Calculated properties

L10 NiAu by DFT (PBE) → density of states within about 0.2 eV of the Fermi level 1.251 states/eV per atom, mean Fermi velocity 2.778 10⁵ m/s, spin polarisation near the Fermi level -64.61 %, largest spin moment on one atom 0.339 μB
fluorite-type nickel disilicide, (111)-oriented surface, 15.6 Å slab by DFT (PBE) → density of states within about 0.2 eV of the Fermi level 0.318 states/eV per atom